Calculated properties

r2SCAN run on cubic BN, hydrogen-beryllium pair (H_{i}–Be_{B}), net charge 0 e finished: Bader charge of one N atom 1.5 Å from the defect center (lower value of the 2 types at that distance) = -2.22 e, Bader charge on a single N atom at 1.5 Å from the defect centre, the higher of 2 distinct values there = -1.90 e, average Bader charge of 2 N atoms 1.9 Å from the defect center = -2.26 e, average Bader charge of 4 B atoms 2.4 Å from the defect center = 2.20 e, net Bader charge of one boron atom located 2.5 Å from the centre of the defect = 2.21 e, net Bader charge of one boron atom located 2.7 Å from the centre of the defect = 2.19 e
LAK on r2SCAN geometries run on amorphous In-Ga oxide (In:Ga = 1:2), O atom (neighbours Ga at 1.85 Å (which has 4 O), Ga at 1.92 Å (4 O), In at 2.11 Å (5 O); 2.26 Å from the defect) at an O vacancy (charge +2; the missing O was bonded to 1 In and 2 Ga; nearest metals Ga at 2.0 Å, Ga at 2.3 Å, In at 2.5 Å, Ga at 2.9 Å and Ga at 3.1 Å) (remark: such values missed their lab check; a learned potential made the glass) finished: ¹⁷O C_Q = 5.03 MHz, asymmetry η_Q of the quadrupole coupling tensor = 0.56
r2SCAN ΔSCF on r2SCAN+rVV10 geometries run on Cl/Si0.5Ge0.5(100)-(2×1) with two Cl per dimer, one on each atom, C atom (in C2H6Al; bonded to 3 H and Al; one of 2 alike) of reacted AlMe3 (split into C2H6AlCl (with Cl from the slab, on Cl) and CH3 (on Si)), surface coverage 0.82 nm⁻² (remark: its lab check passed, but had no case like this; one random arrangement of the alloy; other products may be lower) finished: E_B(C 1s) (adsorbate-free surface E_vac = 0, calibrated to one experimental line) = 288.47 eV
r2SCAN run on interfacial Au in the Cu(111)/N-TaN(0001) coincidence interface (N-terminated TaN, WC structure type), substituting for Cu 2.9 Å from the interface plane, one solute atom per 0.66 nm², matched at 4:3 surface cells, rotated by 30°, TaN strained by -0.6% and -0.6% (remark: not checked against measurements; an idealized interface, with no sites tried inside the TaN) finished: energy of the segregated solute minus that of the solute on a substitutional site in bulk Cu = 0.07 eV
PW6B95-D3(BJ)//ωB97X-D3(BJ) run on the reactant complex of the gas-phase abstraction Sc(N(CH3)2)3 + O → Sc(CH3NCH2)(N(CH3)2)2 + OH, triplet (remark: not checked against measurements) finished: ΔH(298 K) relative to separated reactants = -246.2 kJ/mol
rev-vdW-DF2//r2SCAN+rVV10 run on β-Si3N4(0001) surface terminated with 6.0 F and 6.0 NH per nm², reaction Si* + F* + H(Me2amd)(g) → Si(Me2amd)* + HF(g) (Me2amd = N,N'-dimethylacetamidinate) at a top Si atom (originally bonded to 3 N and 1 F), A = 1.50 nm² per surface cell (remark: not checked against measurements) finished: reaction energy for uptake of the ligand = 1.00 eV
PBEsol run on diffusion of the pair of substitutional Mo and a vacancy on Ti sites along the (011) twin boundary in C54 TiSi2, with a the shortest axis and c the longest (remark: not checked against measurements) finished: energy change on moving the defect from bulk TiSi2 to the boundary (negative if energetically favourable) = -0.30 eV
r2SCAN on r2SCAN+rVV10 geometries run on hydroxylated (0001) surface of hexagonal La2O3 with 10.0 OH groups per nm², surface O atom (bonded to 2 La, and to Ta of the adsorbate; level with the adsorbate-free surface's top heavy atom) beside the adsorbed product of the step O-Ta(NMe2)4* + H2O → O-Ta(NMe2)3(OH)* + HNMe2 (earlier: Ta(NMe2)5 binds at O-H and loses NMe2 as HNMe2), surface coverage 0.83 nm⁻² (remark: one of several forms of this termination; the surface is metastable, as it has a lower form; the product may have lower forms; a little less sure, as it converged slowly) finished: Bader charge on O in the core-hole state, including the charge of the hole = -0.78 e
r2SCAN-D4/SMD//B3LYP-D4 run on Ti-O cleavage reaction in the wet etch of Ti silicate by aqueous HF2⁻ (model cluster Ti(OSiH3)2(OH)-OSiH3), pathway with the entering group first bound to the metal, at 1 M etchant with 3 more explicit waters (remark: this method missed its lab check; includes the metal's uptake of water; the metal may hold too few waters; forms with a further bridge, which can be much lower, were left out) finished: G(reactant complex) − G(separated reactants) at 25 °C = 2.6 kJ/mol, G_rel of the Ti–F bond-forming, H-transfer transition state TS1 (25 °C, zero at separated reactants) = 13.2 kJ/mol, G_rel of the 1st intermediate (intact bond, new metal-bound group other than H2O, T = 25 °C, referenced to separated reactants) = -29.9 kJ/mol, ΔG‡(TS2) with respect to the separated reactants for Ti–F bond formation at 25 °C = 1.4 kJ/mol, Gibbs free energy of the second intermediate (bond intact, new non-water ligand on the metal) relative to the separated reactants at 25 °C = -52.4 kJ/mol, Gibbs free energy of TS3 (H transfer) relative to the separated reactants at 25 °C = -20.9 kJ/mol
PBEsol with a finer k-mesh on r2SCAN+rVV10 geometries run on wurtzite Al0.67Sc0.33N(0001) film sandwiched between Ti-terminated TiN(111) electrodes under short-circuit conditions, 8 cation planes thick, ordered alloy with zigzag chains of the rarer cation, rock-salt TiN strained to fit the film, abrupt single-domain model, with Hf in place of all the outermost cations at its top interface, at the top electrode (remark: the same calculation in r2SCAN+rVV10 missed its lab check; the electrode is strained by up to 5.6%; includes any change in the interface's bonding) finished: n-type SBH difference between polarization states (away from minus toward the electrode) = -0.13 eV
HSE06 ΔSCF run on Al2O3 on the As-terminated (001) face of In0.5Ga0.5As, As atom (bonded to 1 Ga at 2.45 Å, 1 Al at 2.66 Å and 1 In at 2.67 Å; 1.6 Å from the defect's centre; 0.7 Å into the In0.5Ga0.5As from the interface) at an As dangling bond (backed by one Al, one Ga and one In) with added F (charge -1; spin moment 1 μB; 0.3 Å into the In0.5Ga0.5As from the interface) in a stack (remark: atoms' shifts narrowly missed their lab check; one small model of the interface; the alloy is an ordered stand-in; the mean of any spin-split line; the passivant doesn't stay bonded at the defect; the defect has rebonded away from its first site) finished: As 3d binding energy minus its average over interior sites of the In0.5Ga0.5As without the defect = -0.71 eV
HSE06 at r2SCAN's lattice run on o-HfO2 in Pca2_1, strontium-nitrogen pair (SrHf–NO), charge -1, at a 3-fold site of O, C1 symmetry, atom: the defect's N, with 1 O, 3 Hf and 1 Sr as neighbours finished: Einstein frequency along the stiffest axis (all other atoms fixed) = 728 cm-1
PBE0-D3(BJ)//ωB97X-D3(BJ) run on gaseous MnCp(CO)(N2), name: carbonyl(cyclopentadienyl)(dinitrogen)manganese (remark: the singlet is spin-contaminated, so the true gap may differ much; a ground state's spin is unsure) finished: singlet–triplet electronic energy gap (E_S − E_T) = 0.40 eV
ωB97M-V/SMD//B3LYP-D4 run on the aqueous cleavage of the Ge-O bond of Ge(GeH3)3-OGeH3 (a cluster model of germanium's native oxide) by HCl, 3 further explicit waters, etchant at 1 mol/L, its parts already together, associative path (remark: this method missed its lab check; no saddle was found, so a constrained structure stands in for it) finished: electronic energy of TS1 (Ge–Cl bond formation) relative to the isolated reactants = -37.7 kJ/mol, ΔE_elec of the Ge–O bond-breaking transition state TS2 vs. separated reactants = -70.1 kJ/mol
r2SCAN+rVV10 run on hydroxylated bixbyite In2O3(111), with 3.4 bridging OH per nm², reaction O-Sn(OMe)3* + H2O → O-Sn(OH)(OMe)2* + MeOH (co-reactant's ligand exchange; following O-H* + Sn(OMe)4 → O-Sn(OMe)3* + MeOH; the grafted Sn is bonded to two O of the surface), 1.78 nm² cell finished: difference in zero-point energy between the transition state and the adsorbed state = -0.05 eV, zero-point energy correction to the transition-state energy relative to the separated reactants = 0.04 eV, ΔE_ZPE of adsorption, prior to reaction = 0.09 eV, ΔZPE of reaction (separated reactants → separated products) = 0.04 eV
r2SCAN run on As1 Ga1 in F-43m, ordered alloy with Sn substituting for 1 of 8 Ga atoms, Ga7SnAs8 (F-43m), uncharged cell, stretched in the [111] direction with all other strains free to relax finished: volumetric strain at a tensile strain of 1% = 0.4 %, volumetric strain at a tensile strain of 2.5% = 1.1 %, volumetric strain at a tensile strain of 5% = 2.5 %, volumetric strain at a tensile strain of 7.5% = 4.1 %, volumetric strain at a tensile strain of 10% = 5.9 %, volumetric strain at a tensile strain of 12.5% = 7.7 %
r2SCAN run on cubic Rh in Fm-3m, substitutional manganese (MnRh), 108-atom host supercell finished: Mn Bader charge = 0.89 e, minimum Mn-Rh distance = 2.69 Å, offset Δr(Mn) from the lattice site = 0.00 Å, number of atoms in the first coordination shell around Mn = 12, V_rel = 0.0 Å³, isotropic elastic dipole P_iso = 0.1 eV
r2SCAN run on wurtzite-structure ZnO containing 4.17 at.% lithium and 4.17 at.% boron relative to total cations, unstressed, one Zn44Li2B2O48 SQS, uniform polarity inversion across the flat-layer hexagonal state (remark: not checked against measurements) finished: switching barrier E_b = 126.8 meV per formula unit, E_reversed − E_initial (dopants fixed in place) = -2.1 meV per formula unit, spontaneous polarisation along c, taken as half the switched charge = 87.2 μC/cm²
transition-state theory on PBEsol with r2SCAN+rVV10's prefactor run on isolated Cr adatom on Cl-terminated Si(100)-(2×1) (one Cl per dimer atom) (remark: the same calculation in r2SCAN+rVV10 missed its lab check on barriers; the adatom is metastable, as it's lower once it enters or rearranges the surface) finished: hop frequency per pathway in the easiest direction at 25 °C = 6.3e+09 s⁻¹, hop frequency per pathway in the easiest direction at 100 °C = 1.7e+10 s⁻¹
a mean-field microkinetic model on optB88-vdW//rev-vdW-DF2 (worse than guessing on published processes) run on Pt growth on Pt(111) by thermal ALD, half-cycle A: PtF6, half-cycle B: H2, doses: 10 Pa for 2 s then 100 Pa for 10 s, with 5 s purges (remark: this model missed its lab check; etching; that may be false, as this functional puts deposition too far uphill) finished: net growth per cycle of platinum at a deposition temperature of 300 °C = -0.16 atoms/nm², net growth per cycle of platinum at a deposition temperature of 400 °C = -0.70 atoms/nm²
HSE06 (partly with r2SCAN force constants) + T-matrix and Boltzmann transport run on rhombohedral Ga1 In1 O4 Zn1 in R3m, cerium dopant on a gallium site (CeGa), ordered model, q = +1, n_def = 1×10²⁰ cm⁻³, T = 300 K, BTE-RTA without phonon-carrier scattering (remark: the same calculation in r2SCAN missed its lab check on dopants that give free carriers; the defect's scattering is probably a little low; the real, disordered material conducts heat much less well) finished: ν at 50% cumulative κ_L = 1.4 THz, phonon mean free path at 50% cumulative thermal conductivity = 230 nm
binary-encounter-Bethe (BEB) theory on G0W0 levels//ωB97X-D3(BJ) run on gaseous SbF, name: antimony monofluoride (remark: this method missed its lab check) finished: maximum total electron ionization cross section σ_max = 5.62 Å²
B3LYP-D4/C-PCM with no outer waters run on aqueous species Cu(H2PO4)2(H2O)⁻, trigonal planar, singlet, ligand bound by 2 phosphoryl O, protonated at phosphoryl O ×4; ligand, in any protonation state: phosphate finished: distance from the most positive H to its bonded O atom = 0.972 Å, zero point energy E_ZP = 263.1 kJ/mol, number of atoms directly bonded to the copper atom = 3
r2SCAN ΔSCF on r2SCAN+rVV10 geometries run on hydroxylated monoclinic ZrO2(-111) surface (4.5 bridging OH/nm²), surface Zr atom (bonded to 6 O, and to O of the adsorbate; 1.3 Å below the adsorbate-free surface's top heavy atom) beside intact adsorbed H2O, surface coverage 0.75 nm⁻² (remark: its lab check passed, but had no case like this; its calibration, in a metal, may not carry over; a bond of the surface opens; less sure for a transition metal in a compound) finished: E_B(Zr 3d5/2) (adsorbate-free surface E_vac = 0, calibrated to one experimental line) = 186.43 eV